Calculated properties

formula; case; functional; remark; oxygen 1s ionisation energy referred to the adsorbate-free surface's vacuum level after calibration against a single measured line [eV]; EB(O 1s) − EB(substrate O 1s) [eV]
α-cristobalite SiO2(101) with 4.9 single silanols per nm²; "O atom (in a molecule with no bond to the surface; bonded to H and C; donating an H bond to O) of intact adsorbed acetic acid, coverage 0.61 per nm²"; HSE06 ΔSCF on r²SCAN+rVV10 geometries; its lab check passed, but had no case like this; 539.69; 1.74